First-principles data

We ran AK13 on NaAg3HfTe4 (P-43m) (+0.8% uniaxial strain along [001]) (remark: doubtful) and found that its electron effective mass is 1.78 electron masses.